DFT results

## CoNiSn8 (space group C222)
SevenNet-l3i5 (machine-learned potential) results
Hill-averaged shear modulus G_H: 12.55 GPa
Young's modulus (Voigt–Reuss–Hill average): 35.17 GPa
Poisson's ratio (Voigt–Reuss–Hill average): 0.401
longitudinal wave velocity of the polycrystalline aggregate: 3.133 km/s
transverse elastic wave velocity in the polycrystal: 1.276 km/s
Debye temperature Θ_D from the average sound velocity: 151.2 K